DFT results

With MACE-MPA-0 (machine-learned potential), we obtain for SnPbGe10 in Cm a transverse speed of sound in a polycrystal of 2.217 km/s and an elastic Debye temperature of 249.9 K.